{"formula": "MoTaTi", "sg": "#12", "xc": "r2SCAN", "bulk modulus B [GPa]": 190}
{"formula": "Fe₂GaY", "sg": "#51", "xc": "r2SCAN", "bulk modulus B [GPa]": 89}
{"formula": "ZnMo2O4", "sg": "Fd-3m", "xc": "r2SCAN+U", "bulk modulus B [GPa]": 169}
{"formula": "B₂Co₅MnTi₂", "sg": "#127", "xc": "r2SCAN", "formation enthalpy [eV atom⁻¹]": -0.5}
{"formula": "MgO₃Si perovskite", "case": "(001) surface", "xc": "r2SCAN+U", "ionization energy [eV]": 6.8}
{"formula": "CaV2O5", "sg": "Pmmn", "xc": "r2SCAN+U+rVV10", "net magnetization [Bohr magnetons per atom]": 0.0}
{"formula": "KYTe2", "sg": "R-3m", "xc": "diffusion Monte Carlo on cohesion (with LDA's fixed nodes, against r2SCAN+rVV10)", "diffusion Monte Carlo correction to the cohesive energy [eV atom⁻¹]": 0.05}
{"formula": "GdMgSn", "sg": "#139", "xc": "r2SCAN", "formation enthalpy [eV atom⁻¹]": -0.6}